Lu3AuSiS7 (P6_3, no. 173) by r2SCANh => volume per atom 20 Å³/atom
Mg2SeS (R-3m, no. 166) by HSEsol => volume per atom 19 Å³/atom